DFT results

- reaction BC* → B* + C* on Al/Sc-terminated Al3Sc(111): rev-vdW-DF2 TS B···C distance (bond cleavage) 2.26 Å, imaginary frequency of the transition state (magnitude, rigid slab) 88 cm⁻¹, transition-state net Bader charge of the adsorbate -4.51 e, E_ZPE(TS) − E_ZPE(IS) -0.05 eV